Computed values

At the DFT (r2SCAN) level, ordered Cd0.8Zn0.2Se0.1S0.7Te0.2 [#5] shows a volume per atom of 26.2 Å3/atom. According to hybrid DFT (HSE06), the Ge_Te× defect (site 10 of 10) in Ge4Bi3InTe10 [#6] (36-atom host supercell, chemical potentials taken from the elemental phases) (remark: doubtful: it includes the strain energy of another functional's geometry) has an E_f of 1.38 eV.